Simulation summary

## single Ge vacancy in the near-interface region of Al2O3 on (001)-oriented Ge, on the Ge side, 4.7 Å from interface 1 (Al2O3 on the top (001) face of Ge), site with 4 Ge nearest neighbors
HISS results
remark: one site in one model; one charge is only metastable; includes a wider rearrangement of the stack; not converged with the cell's size; the same calculation in HSE06 missed its lab check
transition level above valence band of Ge (-3/-4): 1.09 eV